Compound, Space group, System, Method, Remark, Result, observed
wurtzite boron nitride, -, -, GW (G₀W₀@PBE), -, calculated band gap 6.9 eV, "BN (hexagonal (α-BN), P63/mmc): band gap 6.0 eV (approximate)"
Al2As2In2PSb, "Pm, monoclinic", (100) plane strained biaxially by +2%, PBE+SOC, -, calculated band gap 0.2 eV, -
HfNbAlC, P63mc, -, SevenNet-l3i5 (machine-learned potential), -, volume 16 A^3/atom, -
FeB-type titanium monosilicide, "Pnma, orthorhombic", -, GGA-PBEsol, -, density of states within about 0.2 eV of the Fermi energy 0.313 states/eV per atom, -
Co2NbNi, "P4/mmm, tetragonal", -, WC, -, volume 12 A^3/atom, -
Al6As3PSb2, "Pmm2, orthorhombic", -, DFT-LDA, -, lowest zone-centre optic mode frequency (negative when imaginary) 49.61 1/cm, -
Bi2GeSnTe5, "R3m, rhombohedral", (0001) plane strained biaxially by +1.2%, rev-vdW-DF2, -, (0001) out-of-plane strain -1.111 %, -
KAsF6, R-3, -, GGA-PBE, -, lowest zone-centre optic mode frequency (negative when imaginary) 48.66 1/cm; one-third of the trace of the high-frequency dielectric tensor 1.813; directionally averaged long-wavelength refractive index 1.347; double refraction (ne − no) 0.004, -
BaO6Ru2Sr, "P4/mmm, tetragonal", (100) plane strained biaxially by -1.5%, GGA-PBEsol, -, volume 12 A^3/atom, -
ZnPbCl6, -, sheet, GGA-PBEsol, without LO-TO splitting, highest-frequency Γ mode without LO–TO splitting 277 1/cm, -
CHf2N3Ti6, "C2/m, monoclinic", -3% [100] uniaxial strain, r²SCAN, -, volume 13 A^3/atom, -
CaNi4O8, "R-3m, rhombohedral", (0001) plane strained biaxially by -3.6%, GGA-PBE, -, a-axis length 5.533 Å; c-axis lattice parameter 17.14 Å; density ρ 4.417 g/cm3; average nearest-neighbor distance 1.925 Å; shortest Ni–X distance (X in the first shell) 1.880 Å; maximum distance from Ni to its first-shell neighbors 1.954 Å, -
GaLu2O6Sc, "P-6m2, hexagonal", -, DFT-LDA, -, volume 12 A^3/atom, -
ordered Sn0.75Si0.25O2, "Cmmm, orthorhombic", -, GGA-PBE, -, volume 11 A^3/atom, -
CrPb2Se2Te, "P3m1, trigonal", -, GGA-PBE, -, calculated band gap 0.0 eV, -
ordered CuCl0.25I0.75, "Cm, monoclinic", -, GGA-PBE, -, calculated band gap 0.7 eV, -
B2 CoFe, Pm-3m, "-3.6% biaxial strain in the (001) plane, other dimensions held", GGA-PBE, -, density of states within about 0.2 eV of the Fermi energy 0.766 states/eV per atom; Fermi-surface average of vF 3.671 10⁵ m/s; DOS spin polarization near EF -62.84 %; maximum site-projected spin moment 2.627 μ_B, "unstrained CoFe (CuZn type, Pm-3m): ordered moment 3 μB (for Fe, ordered state)"
MoTi, Pm-3m, on the lattice of NbTi, GGA-PBEsol, -, density of states within about 0.2 eV of the Fermi energy 1.925 states/eV per atom; Fermi-surface average of vF 3.894 10⁵ m/s; polycrystalline shear modulus in the Voigt-Reuss-Hill approximation 11.87 GPa; Hill Young's modulus EH 34.56 GPa; C11 165.3 GPa; C12 110.4 GPa, -
SnBi5, P-62m, -, GGA-PBEsol, doubtful, density of states within about 0.2 eV of the Fermi energy 0.571 states/eV per atom, -
NbGe2, I4/mmm, -, r²SCAN, without LO-TO splitting, highest-frequency Γ mode without LO–TO splitting 214 1/cm, -
B2 RuTi, -, (110) plane strained biaxially by +0.8%, GGA-PBEsol, -, density ρ 8.675 g/cm3; average nearest-neighbor distance 2.632 Å; shortest Ti–X distance (X in the first shell) 2.632 Å; maximum distance from Ti to its first-shell neighbors 2.659 Å; (110) out-of-plane strain -0.722 %, -
NaPZn, "P63mc, hexagonal", -, PET-MAD-S 1.6 (machine-learned potential), -, C44 6.59 GPa; Poisson's ratio νH in the Hill approximation 0.276, -
Al2O6SrZr, "P4/mmm, tetragonal", -, GLLB-SC, -, calculated band gap 4.1 eV, -
NbO6Pb2Sc, "Amm2, orthorhombic", -, GGA-PBEsol, doubtful, electron effective mass 1.01 m0, -